DFT results

Within ωB97M-V//r²SCAN+rVV10, the reaction [C6H6N]* + HfCp(OMe)3 → OMe* + [C6H6N]Hf(C5H5)(OMe)2 (HfCp(OMe)3 = (cyclopentadienyl)trimethoxohafnium) at a full inhibitor layer of aniline (bound by aniline + OH* → C6H6N* + H2O; 4.2 per nm²), less one molecule per cell, on a-HfO₂ with an OH site density of 6.7 sites/nm² (1.19 nm² supercell) (remark: not checked against measurements; one patch of a glass that a learned potential made) is found to have a ΔE_rxn (separated reactants → separated products) of 0.25 eV.
Within r²SCAN+rVV10, the reaction Hf(NMe2)4 → C8H23HfN4* + H* (by C-H scission; Hf(NMe2)4 = tetrakis(dimethylamido)hafnium) at a full inhibitor layer of benzoic acid (bound by PhCOOH → C7H5O2* + ½ H2; 2.0 per nm²), less one molecule per cell, on clean W(110) (1.48 nm² supercell) is found to have a net Bader charge of the reacting W atom at the TS of 0.27 e, a net Bader charge of the reacting C atom at the TS of 0.13 e and a net Bader charge of the reacting H atom at the TS of -0.20 e.